DFT results

With r2SCAN+rVV10, we obtain for the reaction Nb-O + NH3 → Nb-NH2 + H-O of one molecule with one Nb-O bond in amorphous phase of Nb₂O₅ (at one 2.01 Å bond picked as typical, with the attacked Nb bonded to 5 O, and the leaving O to 3 Nb at angles of 105° and 124° to the bond, in the product) (remark: a learned potential made the glass; other bonds change too) a partial charge of the attacked niobium from Bader analysis of 2.78 e, an AIM charge on the departing oxygen atom of -1.25 e, a QTAIM charge of the molecule's N atom of -1.30 e and a transferred-H Bader charge of 0.63 e.

Calculations on an O atom (neighbours In at 2.08 Å (which has 5 O), In at 2.13 Å (5 O), In at 2.15 Å (6 O), In at 2.46 Å (6 O); 3.92 Å from the defect) at interstitial H (charge -1; as H on metal; nearest metals In at 2.1 Å, In at 2.2 Å, In at 2.4 Å, In at 2.5 Å and In at 3.2 Å) in In₂O₃ (amorphous) with r2SCAN ΔSCF (remark: not checked against measurements; a learned potential made the glass; usually not the lowest form at this charge; includes a lasting rearrangement of the glass; without the cell's charged background, about 0.2 eV higher per unit of positive charge) yield an O 1s core-level binding energy shift relative to the O average in the defect-free film of -0.21 eV.

With harmonic transition-state theory on RPBE//rev-vdW-DF2, we obtain for the reaction Ir(EtCp)(chd)* → Ir(chd)* + (EtCp)* on Ir(111) precovered with 5.6 CO per nm² (1.61 nm² cell, chd: 1,3-cyclohexadiene) (remark: DFT didn't follow the whole path; the saddle is mainly another motion than the bond's breaking; may be too fast, as any rise to the separated fragments isn't counted; the reactant is unbound in this method, so this means little) a lg(k_fwd/s⁻¹) at 200 °C of -9.2, a lg(k_fwd/s⁻¹) at 300 °C of -5.7 and a lg(k_fwd/s⁻¹) at 400 °C of -3.3.

Calculations on the gas-phase ion-pair formation e⁻ + Mg(EtCp)(OH) → Mg(EtCp)⁺ + OH⁻ + e⁻ with B2GP-PLYP-D3(BJ)//ωB97X-D3(BJ) (remark: not checked against measurements) yield a 0 K thermochemical threshold energy of 9.35 eV.